Calculations on MnFe7 in Im-3m with DFT-r2SCAN yield a minimum Fe–Fe interatomic distance of 2.51 Å and a Mn–Fe nearest-neighbor distance of 2.51 Å.

Calculations on NaInSnF6 in P4_2nm with DFT-r2SCAN yield an In–F nearest-neighbor distance of 2.05 Å, a Na–F nearest-neighbor distance of 2.22 Å and a Sn–F nearest-neighbor distance of 2.24 Å.